[r²SCAN] MgSmPmSiO₆ (P2₁): bulk elastic modulus = 176 GPa
[r²SCAN] SnSbF₅ (Cc): bulk elastic modulus = 14 GPa
[r²SCAN] Ni3InPbS2 (R-3m): bulk elastic modulus = 78 GPa
[r²SCAN] SnIrHfLi (F4̄3m): bulk elastic modulus = 156 GPa
[r²SCAN] SnSr₄NaSe₄ (P4̄): bulk elastic modulus = 37 GPa
[r²SCAN] GaMgS₂Cl (P3̄m1): bulk elastic modulus = 24 GPa
[r2SCAN+rVV10] CdZn4Te4S (Imm2): bulk elastic modulus = 54 GPa
[r²SCAN] ZnBa₂Ge₂OS₆ (P4̄2₁m): bulk elastic modulus = 46 GPa
[r²SCAN] RuSmGe (Pnma): bulk elastic modulus = 124 GPa
[r²SCAN] Nb₄TiS₄ (C2/m): bulk elastic modulus = 131 GPa
[r²SCAN] MoPt3 (I4/mmm): bulk elastic modulus = 286 GPa
[r2SCAN+rVV10] rock salt NaF (Fm3̄m): bulk elastic modulus = 57 GPa; vs expt.: bulk modulus 46.5 GPa (ultrasonic)
[r2SCAN+rVV10] Rb2ZnBe2Te4 (Ibam): bulk elastic modulus = 25 GPa
[r²SCAN] CaRuAl2 (Cmcm): bulk elastic modulus = 55 GPa
[r2SCAN+U] MnMg₄O₅ (I4/m): bulk elastic modulus = 164 GPa
[r²SCAN] NbHf₁₅Ge₁₆ (Cm): bulk elastic modulus = 139 GPa
[r²SCAN] ThY₇N₈ (P4/mmm): bulk elastic modulus = 172 GPa
[r2SCAN+rVV10] HfTe2 (Fd-3m): bulk elastic modulus = 36 GPa
[r²SCAN] ZrHfCa₂O₆ (P2₁/c): bulk elastic modulus = 167 GPa
[r²SCAN] CrGaMn₂S₄ (P3̄m1): bulk elastic modulus = 56 GPa
[r²SCAN] Pd₃Th (R3̄m): bulk elastic modulus = 149 GPa
[r2SCAN+U] VNi₆O₈ (Fm3̄m): bulk elastic modulus = 180 GPa
[r²SCAN] Ba6Mo5O20(AsO4) (P-1): bulk elastic modulus = 63 GPa
[r²SCAN] Y₃Ba₄H₁₇ (R3̄): bulk elastic modulus = 47 GPa